DFT results

DFT (PBEsol) run on MgLaCuZn (space group F-43m), neutral Cu-on-Mg antisite, 32-atom simulation cell, with respect to the elemental phases finished: defect formation energy = 1.06 eV